DFT results

Q: What does transition-state theory on ωB97M-V//r2SCAN+rVV10 give for the reaction O-H* + Si(nBu)(OH)3 → O-Si(nBu)(OH)2* + H2O (Si(nBu)(OH)3 = butyltrihydroxysilane) on methylated amorphous SiO2 (a model of SiOCH), with 2.8 Si-CH3 and 1.4 OH per nm² (1.45 nm² cell, gas at 10 Pa) (remark: r2SCAN+rVV10 missed its lab check on sticking probabilities; one patch of a glass that a learned potential made; the slab may have a lower form; with estimated vibrations)?
A: The Arrhenius activation energy of the reaction from the adsorbed state (250 °C) is 1.38 eV, the log10 of the rate constant of the reaction from the adsorbed state in s⁻¹ (250 °C) is -0.8, the log10 of the reverse rate constant in s⁻¹ (250 °C) is 2.5 and the log10 of the reaction probability per collision (250 °C) is -10.4.